Simulation summary

We ran HSE06 on r²SCAN+rVV10 geometries on In-doped zinc-blende GaN (41.7% of cations replaced) (relaxed lattice parameters and positions (zero stress), one Ga28In20N48 SQS, no configurational averaging) (remark: not checked against measurements) and found that its energy relative to the wurtzite phase is 12.8 meV per formula unit.

When [Al(NMe2)3]2 adsorbed on hydroxylated α-Al2O3(0001), with 15.3 bridging OH per nm² (intact molecule, surface coverage 0.73 nm^-2) is calculated with ωB97M-V//r²SCAN+rVV10 (remark: not checked against measurements), the adsorption energy E_ads (negative = exothermic) is -1.13 eV.

When TiCl4 on freestanding 1L-WSe2 (intact molecule, surface coverage 0.66 nm^-2) is calculated with HSE06-D3//r²SCAN+rVV10 (remark: not checked against measurements), the adsorption energy E_ads (negative = exothermic) is -0.77 eV.

When the Ni self-interstitial (Ni_i) in orthorhombic Al3Ni (Pnma, no. 62) is calculated with PBEsol + defect scattering theory (remark: not checked against measurements), the Tr(Δρ0)/(3c) (c → 0) is 9.92 μΩ cm per at.%.